Simulation summary

- β-Ga2O3 (space group C2/m, #12), In-F pair (InGa–FO), charge +1, on the Ga site with 6 O at 1.94 to 2.07 Å and the O site with 3 Ga at 1.84 to 1.94 Å, atom: In with 5 O at 2.05 to 2.17 Å and 1 F at 2.23 Å, part of the defect: HSE06 ΔSCF on r²SCAN geometries (remark: such values missed their lab check, which had only other elements) In 3d XPS chemical shift vs. In on the Ga site (q = 0) 0.82 eV
- amorphous indium-zinc oxide (5:1 In:Zn), In atom (neighbours O at 2.10, 2.12, 2.16, 2.17, 2.18 and 2.37 Å; nearest metal Zn at 3.14 Å), quenched sample no. 6, free of defects: r²SCAN ΔSCF (remark: not checked against measurements; a learned potential made the glass) In 3d chemical shift in binding energy, referenced to the average of all In sites in the defect-free film -0.39 eV
- amorphous oxide with a metal composition of In:Ga:Zn = 2:1:2, In atom (with a share of the trapped electrons; neighbours O at 2.10, 2.13, 2.21 and 2.36 Å; nearest metal In at 2.86 Å; 2.94 Å from the defect) at interstitial H (charge -1; as a hydroxyl; nearest metals In at 2.6 Å, Zn at 2.6 Å, Zn at 2.6 Å, In at 2.7 Å and In at 2.8 Å): r²SCAN ΔSCF (remark: not checked against measurements; a learned potential made the glass; it may ionize in a larger cell; metals trap two of the electrons, and in HSE06 such forms are almost never as stable as charge +1; without the cell's charged background, about 0.2 eV higher per unit of positive charge) In 3d chemical shift in binding energy, referenced to the average of all In sites in the defect-free film -0.45 eV
- amorphous In-Zn oxide (In:Zn = 2:1), In atom (with a share of the trapped electrons; neighbours O at 2.09, 2.12 and 2.16 Å; nearest metal Zn at 3.31 Å; 3.99 Å from the defect) at interstitial H (charge -1; as a hydroxyl; nearest metals Zn at 2.1 Å, Zn at 2.4 Å, In at 2.7 Å, In at 2.8 Å and In at 2.9 Å): HSE06 ΔSCF on r²SCAN geometries (remark: not checked against measurements; a learned potential made the glass; it may ionize in a larger cell; metals trap two of the electrons, and in HSE06 such forms are almost never as stable as charge +1; without the cell's charged background, about 0.2 eV higher per unit of positive charge) In 3d chemical shift in binding energy, referenced to the average of all In sites in the defect-free film -1.25 eV
- amorphous oxide with a metal composition of In:Ga:Zn = 1:1:2, metal with a share of the trapped electrons at interstitial H (charge -1; with two electrons trapped on metals): HSE06 ΔSCF on r²SCAN geometries (remark: not checked against measurements; a learned potential made the glass; without the cell's charged background, about 0.2 eV higher per unit of positive charge; most sites may ionize in a larger cell; some sites aren't minima in HSE06; most sites include a lasting rearrangement of the glass; most sites are probably less stable than at charge +1) avg. ΔBE(In 3d) (29 In sites, vs. mean In BE of the defect-free film) -0.59 eV, lowest In 3d chemical shift from the mean indium binding energy in the defect-free film (29 sites where the atom is indium) -1.40 eV, highest indium 3d binding-energy shift among the 29 sites occupied by indium, with that element's mean in the defect-free film taken as zero 0.01 eV, avg. ΔBE(In 3d) (9 sites bonded to 3 O, vs. mean In BE of the defect-free film) -0.45 eV, avg. ΔBE(In 3d) (14 sites bonded to 4 O, vs. mean In BE of the defect-free film) -0.60 eV, avg. ΔBE(In 3d) (5 sites bonded to 5 O, vs. mean In BE of the defect-free film) -0.77 eV
- amorphous In-Ga-Zn oxide (In:Ga:Zn = 2:3:1), In atom (neighbours O at 2.13, 2.14, 2.14, 2.21 and 2.21 Å; H at 1.92 Å; nearest metal Ga at 3.17 Å; 1.92 Å from the defect) at interstitial H (charge -1; as H on metal; nearest metals In at 1.9 Å, In at 1.9 Å, In at 2.8 Å, Ga at 3.0 Å and Ga at 3.1 Å): r²SCAN ΔSCF (remark: not checked against measurements; a learned potential made the glass; usually not the lowest form at this charge; includes a lasting rearrangement of the glass; without the cell's charged background, about 0.2 eV higher per unit of positive charge) In 3d chemical shift in binding energy, referenced to the average of all In sites in the defect-free film -0.54 eV
- amorphous oxide with a metal composition of In:Ga:Zn = 5:1:6, In atom (with a share of the trapped electrons; neighbours O at 2.11, 2.12 and 2.20 Å; nearest metal Zn at 3.06 Å; 1.71 Å from the defect) at an O vacancy with one H 2.7 Å away (charge -1; as H on metal; the missing O was bonded to 2 In and 2 Zn; the metals nearest to the vacant site are In at 1.7 Å, Zn at 1.9 Å, In at 2.0 Å, Zn at 2.7 Å and Ga at 3.6 Å): r²SCAN ΔSCF (remark: not checked against measurements; a learned potential made the glass; it may ionize in a larger cell; metals trap two of the electrons, and in HSE06 such forms are almost never as stable as charge +1; without the cell's charged background, about 0.2 eV higher per unit of positive charge) In 3d chemical shift in binding energy, referenced to the average of all In sites in the defect-free film -0.76 eV
- HfO2 on In-terminated InP(001), In atom (bonded to 2 O at 2.06 to 2.32 Å and 2 P at 2.52 to 2.55 Å; 2.6 Å from the defect's centre; 0.8 Å into the InP from the interface) at interstitial H (charge +1; at the interface) in a stack: PBEsol ΔSCF on HSE06 geometries (remark: atoms' shifts narrowly missed their lab check; one small model of the interface) defect-induced shift in the In 3d binding energy of the same atom 0.31 eV, initial-state part of the defect-induced In 3d BE shift (same atom, with vs. without the defect) 0.38 eV, contribution of final-state screening to the indium 3d XPS shift compared with the same atom without the defect -0.07 eV
- amorphous InGaZnO4 quenched at 270 K/ps, In atom (with a share of the trapped electrons; neighbours O at 2.09, 2.16, 2.23 and 2.49 Å; nearest metal In at 2.75 Å; 3.03 Å from the defect) at interstitial H (charge -1; as a hydroxyl; nearest metals Zn at 2.3 Å, Zn at 2.4 Å, In at 3.0 Å, Ga at 3.0 Å and In at 3.0 Å): LAK ΔSCF on r²SCAN geometries (remark: not checked against measurements; a learned potential made the glass; metals trap two of the electrons, and in HSE06 such forms are almost never as stable as charge +1; without the cell's charged background, about 0.2 eV higher per unit of positive charge) In 3d chemical shift in binding energy, referenced to the average of all In sites in the defect-free film 0.01 eV
- amorphous indium-gallium oxide (1:1 In:Ga), In atom (neighbours O at 2.10, 2.11, 2.17, 2.18, 2.19 and 2.21 Å; nearest metal Ga at 3.12 Å; 2.53 Å from the defect) at interstitial H (charge +1; as a hydroxyl; nearest metals In at 2.5 Å, Ga at 2.7 Å, In at 2.7 Å, In at 2.8 Å and Ga at 2.9 Å): LAK ΔSCF on r²SCAN geometries (remark: not checked against measurements; a learned potential made the glass; without the cell's charged background, about 0.2 eV higher per unit of positive charge) In 3d chemical shift in binding energy, referenced to the average of all In sites in the defect-free film -0.33 eV
- amorphous oxide with a metal composition of In:Ga:Zn = 1:4:1, In atom (neighbours O at 2.05, 2.08, 2.12, 2.19 and 2.26 Å; nearest metal Zn at 3.04 Å; 2.79 Å from the defect) at an O vacancy (charge +2; the missing O was bonded to 2 In and 1 Ga; nearest metals In at 2.3 Å, Ga at 2.7 Å, In at 2.8 Å, Ga at 3.1 Å and Ga at 3.3 Å): LAK ΔSCF on r²SCAN geometries (remark: not checked against measurements; a learned potential made the glass; without the cell's charged background, about 0.2 eV higher per unit of positive charge) In 3d chemical shift in binding energy, referenced to the average of all In sites in the defect-free film -0.12 eV
- amorphous form of In2O3, In atom (neighbours O at 2.08, 2.10, 2.14 and 2.30 Å; H at 1.88 Å; nearest metal In at 3.29 Å; 1.88 Å from the defect) at an O vacancy holding two H (charge +2; as one H on metal and a hydroxyl; the missing O was bonded to 3 In; nearest metals In at 2.2 Å, In at 2.3 Å, In at 2.4 Å, In at 3.2 Å and In at 3.2 Å): HSE06 ΔSCF on r²SCAN geometries (remark: not checked against measurements; a learned potential made the glass; without the cell's charged background, about 0.2 eV higher per unit of positive charge) In 3d chemical shift in binding energy, referenced to the average of all In sites in the defect-free film 0.41 eV
- amorphous oxide with a metal composition of In:Ga:Zn = 5:1:3, In atom (with a share of the trapped electrons; neighbours O at 2.12, 2.15, 2.17 and 2.21 Å; nearest metal In at 2.91 Å; 3.73 Å from the defect) at an O vacancy holding one H (charge -1; as H on metal; the missing O was bonded to 2 In and 2 Zn; nearest metals Zn at 1.7 Å, Zn at 2.0 Å, In at 2.3 Å, In at 2.4 Å and Ga at 3.5 Å): HSE06 ΔSCF on r²SCAN geometries (remark: not checked against measurements; a learned potential made the glass; it may ionize in a larger cell; metals trap two of the electrons, and in HSE06 such forms are almost never as stable as charge +1; without the cell's charged background, about 0.2 eV higher per unit of positive charge) In 3d chemical shift in binding energy, referenced to the average of all In sites in the defect-free film -0.35 eV
- amorphous oxide with a metal composition of In:Ga:Zn = 3:1:1, In atom (with a share of the trapped electrons; neighbours O at 2.16, 2.17, 2.30 and 2.36 Å; nearest metal Ga at 2.66 Å; 4.73 Å from the defect) at an O vacancy holding one H (charge -1; as H on metal; the missing O was bonded to 2 In and 1 Ga; nearest metals In at 2.0 Å, Ga at 2.2 Å, In at 2.3 Å, In at 3.4 Å and Ga at 3.6 Å): LAK ΔSCF on r²SCAN geometries (remark: not checked against measurements; a learned potential made the glass; metals trap two of the electrons, and in HSE06 such forms are almost never as stable as charge +1; without the cell's charged background, about 0.2 eV higher per unit of positive charge) In 3d chemical shift in binding energy, referenced to the average of all In sites in the defect-free film -0.13 eV
- amorphous oxide with a metal composition of In:Ga:Zn = 10:1:1, In atom (neighbours O at 2.08, 2.12, 2.13 and 2.25 Å; H at 1.76 Å; nearest metal In at 3.14 Å; 1.76 Å from the defect) at an O vacancy holding one H (charge +1; as H on metal; the missing O was bonded to 2 In and 1 Ga; nearest metals In at 1.8 Å, In at 2.2 Å, Ga at 2.8 Å, In at 3.2 Å and In at 3.6 Å): HSE06 ΔSCF on r²SCAN geometries (remark: not checked against measurements; a learned potential made the glass; without the cell's charged background, about 0.2 eV higher per unit of positive charge) In 3d chemical shift in binding energy, referenced to the average of all In sites in the defect-free film 0.38 eV
- atomistic model 2 of the all-amorphous SiO2-on-InGaZnO4 stack, In atom (bonded to 5 O at 2.05 to 2.21 Å; 5.7 Å from the defect's centre; 3.4 Å into the amorphous InGaZnO4 from the interface) at an O vacancy with added H (charge +3; 0.6 Å into the amorphous InGaZnO4 from the interface) in a stack: PBEsol ΔSCF on HSE06 geometries (remark: atoms' shifts narrowly missed their lab check; one small model of the interface; includes a wider rearrangement of the stack; atoms move off their sites; the passivant doesn't stay bonded at the defect) ΔE_B(In 3d) referenced to the average line position inside the a-InGaZnO4 layer without the defect 0.68 eV, initial-state In 3d CLS vs. the mean line of the defect-free a-InGaZnO4 interior 0.71 eV, In 3d final-state shift, referenced to the mean peak position in the interior of the pristine amorphous InGaZnO4 -0.03 eV
- amorphous In-Ga-Zn oxide (In:Ga:Zn = 2:1:1), In atom (with a share of the trapped electrons; neighbours O at 2.12, 2.16, 2.29 and 2.34 Å; nearest metal In at 3.02 Å; 2.07 Å from the defect) at an O vacancy holding one H (charge -1; as H on metal; the missing O was bonded to 2 In and 1 Ga; nearest metals In at 2.0 Å, In at 2.1 Å, Ga at 2.1 Å, Zn at 2.7 Å and Zn at 3.2 Å): r²SCAN ΔSCF (remark: not checked against measurements; a learned potential made the glass; it may ionize in a larger cell; metals trap two of the electrons, and in HSE06 such forms are almost never as stable as charge +1; without the cell's charged background, about 0.2 eV higher per unit of positive charge) In 3d chemical shift in binding energy, referenced to the average of all In sites in the defect-free film -0.80 eV
- amorphous indium-zinc oxide (1:3 In:Zn), In atom (with a share of the trapped electrons; neighbours O at 2.19, 2.27, 2.28 and 2.29 Å; nearest metal Zn at 2.55 Å; 2.57 Å from the defect) at interstitial H (charge -1; as a hydroxyl; nearest metals In at 2.6 Å, Zn at 2.7 Å, In at 2.7 Å, Zn at 2.9 Å and Zn at 2.9 Å): HSE06 ΔSCF on r²SCAN geometries (remark: not checked against measurements; a learned potential made the glass; it may ionize in a larger cell; metals trap two of the electrons, and in HSE06 such forms are almost never as stable as charge +1; includes a lasting rearrangement of the glass; without the cell's charged background, about 0.2 eV higher per unit of positive charge) In 3d chemical shift in binding energy, referenced to the average of all In sites in the defect-free film -0.43 eV
- amorphous indium-gallium oxide (3:1 In:Ga), In atom (with a share of the trapped electrons; neighbours O at 2.12, 2.18, 2.18, 2.30 and 2.45 Å; nearest metal Ga at 3.12 Å; 2.07 Å from the defect) at an O vacancy (charge 0; the missing O was bonded to 2 In and 1 Ga; nearest metals In at 1.9 Å, In at 2.1 Å, Ga at 2.1 Å, In at 3.4 Å and In at 3.5 Å): HSE06 ΔSCF on r²SCAN geometries (remark: not checked against measurements; a learned potential made the glass; it may ionize in a larger cell) In 3d chemical shift in binding energy, referenced to the average of all In sites in the defect-free film -0.33 eV
- amorphous indium-gallium oxide (1:5 In:Ga), In atom (with a share of the trapped electrons; neighbours O at 2.09, 2.20 and 2.21 Å; nearest metal In at 2.80 Å; 2.71 Å from the defect) at interstitial H (charge -1; as a hydroxyl; nearest metals Ga at 2.3 Å, Ga at 2.6 Å, In at 2.7 Å, Ga at 2.8 Å and Ga at 3.1 Å): LAK ΔSCF on r²SCAN geometries (remark: not checked against measurements; a learned potential made the glass; metals trap two of the electrons, and in HSE06 such forms are almost never as stable as charge +1; without the cell's charged background, about 0.2 eV higher per unit of positive charge) In 3d chemical shift in binding energy, referenced to the average of all In sites in the defect-free film -0.60 eV
- amorphous HfO2 on amorphous InGa3Zn2O8, In atom (bonded to 6 O at 2.12 to 2.23 Å; 1.2 Å from the defect's centre; 2.2 Å into the amorphous InGa3Zn2O8 from the interface) at a Ga vacancy with added 3 H (charge +3; spin moment 1 μB; 2.4 Å into the amorphous InGa3Zn2O8 from the interface) in a stack: HSE06 ΔSCF (remark: atoms' shifts narrowly missed their lab check; one small model of the interface; the mean of any spin-split line; includes a wider rearrangement of the stack; an unsure alignment; atoms move off their sites) ΔE_B(In 3d) referenced to the average line position inside the a-InGa3Zn2O8 layer without the defect 0.86 eV